r2SCAN gives Sn3Ge4Te7 (space group C2/m) (-3% biaxial strain in the (010) plane) a mean in-plane stress, positive in tension of -3.679 GPa.
r2SCAN predicts that SiO2 (space group P6222) (-2% biaxial strain in the (11-20) plane) has a mean in-plane stress, positive in tension of -4.409 GPa.
PBEsol gives trigonal Sn2GeTe3 (space group P-3m1, No. 164) ((0001) in-plane biaxial strain of -2%) a mean in-plane stress, positive in tension of -1.496 GPa.
PET-OMat-S (machine-learned potential) predicts that orthorhombic Co2PtPd (space group Pmmm, No. 47) ((001) in-plane biaxial strain of -1.5%) has a mean in-plane stress, positive in tension of -4.756 GPa.
PBEsol predicts that trigonal K3B2Nb3O12 (space group P31m, No. 157) ((0001) in-plane biaxial strain of +1.6%) has a mean in-plane stress, positive in tension of 5.404 GPa.
PBE predicts that frankdicksonite (BaF2) (-3% biaxial strain parallel to (110), zero out-of-plane strain) has a mean in-plane stress, positive in tension of -4.324 GPa.
rigid-ion Morse (force field) predicts that GeSiO4 (space group I-4) (+2.4% biaxial strain in the (110) plane, other dimensions held) (remark: doubtful) has a mean in-plane stress, positive in tension of 5.707 GPa.
PBE gives tetragonal Hf2GeSiO8 (space group I-4, No. 82) ((100) in-plane biaxial strain of -2%) a mean in-plane stress, positive in tension of -7.773 GPa.